At the PBE+D3 level, LiAlBr4 (P-4m2) shows a volume of 25.1 Å³/atom.

At the DFT (PBE) level, C15 LaNi₂ (Fd3̄m) (+1.5% biaxial strain in (111), no Poisson relaxation) shows a lowest optical phonon at the zone centre (negative if imaginary) of 89.83 cm⁻¹.

According to GW (G0W0 from LDA), trigonal ordered AlP₀.₅As₀.₅ (P3m1) (+3.6% biaxial strain in (0001), no Poisson relaxation) has a calculated band gap of 1.79 eV.

According to DFT (PBE), rhombohedral lithium hexafluorophosphate (R3̄) (+1% biaxial strain parallel to (0001)) has a strain normal to the (0001) plane of -0.450 %.

According to PBE+D3(BJ), tetragonal SnCdO₂ (P4mm) has a formation energy of -1.02 eV/atom.

At the DFT (PBEsol) level, a two-dimensional structure of SnPtSe₄ (+1% in-plane biaxial strain) shows a lowest optical phonon at the zone centre (negative if imaginary) of 77.80 cm⁻¹.

At the HSE06 hybrid DFT level, cubic LiSrTiH₆ (F4̄3m) (-3% [111] uniaxial strain, lateral dimensions fixed) shows a magnetic moment of 0.11 μB/atom.

At the DFT (PBEsol) level, orthorhombic AuSn₂Sb₂ (Aea2) (+2% biaxial strain parallel to (001)) shows a longest distance from Au to its first shell of neighbours of 3.013 Å and a strain normal to the (001) plane of -2.061 %.

According to DFT (PBE), NbO2 (C2/m) (+0.75% biaxial strain in the (001) plane) (remark: doubtful: the average over energy may be far from the value at the Fermi level itself, and can even change the other way) has a density of states within about 0.4 eV of the Fermi level of 0.316 states/eV per atom.

At the r2SCAN meta-GGA level, tetragonal perovskite barium titanium oxide (uniaxially strained by -0.5% along [100]) shows an energy relative to the unstrained cell of 0.272 meV/atom and a uniaxial stress, positive in tension of -1.178 GPa.

At the DFT (PBE) level, tetragonal zinc germanium arsenide (P4̄m2) shows a bulk modulus of 59 GPa.

According to PET-OMAD-S (machine-learned potential), D022 niobium trialuminide has a volume of 15.7 Å³/atom.

According to DFT-LDA, a two-dimensional structure of Au₂Te₂Se (cell parameters taken from Bi₂Te₂Se) has a calculated band gap of 0.00 eV.

According to SCAN, CrCS (Pmn21) has a density of states within about 0.2 eV of the Fermi level of 0.634 states/eV per atom.

At the DFT (PBEsol) level, WMoO6 (P4/mmm) (at 4 GPa) shows a volume of 13.5 Å³/atom.

At the r2SCAN meta-GGA level, In2BSb3 (Imm2) (+2.4% uniaxial strain along [001], other dimensions held) shows a mean distance to the nearest neighbour of 2.504 Å, a shortest distance from B to its first shell of neighbours of 2.302 Å and a longest distance from B to its first shell of neighbours of 2.478 Å.